Simulation summary

## Ta4VC5 [I4/mmm], O substituting for C (next to 6 Ta), 1 in 25
r2SCAN results
remark: doubtful: the cells may differ in a second way, such as a distortion that only some of them made, so their differences needn't come from the stated change
⟨d⟩ from the doped site to its 6 NNs: 2.372 Å

## Ir$_6$Ti$_3$HfSc$_4$ [#8]
r2SCAN results
mean density of states in a window of roughly ±0.4 eV centred on E$_F$: 0.387 states/eV per atom
mixing energy relative to Sc$_2$Hf$_2$Ir$_3$ and Sc$_2$Ti$_2$Ir$_3$ in the R$\bar{3}$m structure: 7.694 meV atom⁻¹

## EuRbS$_2$ [#166]
PBEsol results
mean density of states in a window of roughly ±0.2 eV centred on E$_F$: 1.060 states/eV per atom
average electron speed at the Fermi level: 1.321 10⁵ m/s
electron spin polarization in an energy window around E$_F$: 99.99 %
max. atomic spin moment m$_s$: 6.346 μB

## Fe3AlGe [R-3m], (10-11) surface, 4.2 Å film
HISS results
mean density of states in a window of roughly ±0.2 eV centred on E$_F$: 0.297 states/eV per atom
electron spin polarization in an energy window around E$_F$: 20.91 %
max. atomic spin moment m$_s$: 3.006 μB

## Ta$_2$TiZrGe$_2$ [#63]
PET-OMat-S (machine-learned potential) results
S-wave velocity of the polycrystalline material: 2.283 km/s
elastic Debye temperature θ$_D$: 290.8 K

## Cu$_3$NiCo [#8]
LDA results
net magnetization: 0.3 μB per atom

## hR24-tungsten triboride(10$\bar{1}$0) surface, 4.5 Å film
PBEsol results
mean density of states in a window of roughly ±0.2 eV centred on E$_F$: 0.364 states/eV per atom

## ZrSiO$_4$ (zirconium silicate) [#141], point defect Sb$_\text{Zr}$, 1 in 8
HSE06 results
computed widest band gap in the vicinity of the Fermi level: 2.657 eV
computed energy separation between the highest filled and lowest empty states: 1.244 eV
total magnetic moment per cell: 1 μB
max. atomic spin moment m$_s$: 0.282 μB
measured: undoped ZrSiO4 (body-centred tetragonal, I41/amd): band gap 6.5 eV (approximate experimental value)